{"compound": "(11-20) CaMg2PBi surface", "space_group": "No. 156", "system": "4.5 Å film", "method": "HISS", "IP [eV]": 4.88}
{"compound": "Ni2AlP", "space_group": "P21/c", "method": "rev-vdW-DF2", "density of electronic states g(E) within roughly 0.4 eV on either side of the Fermi level [states/eV per atom]": 0.318}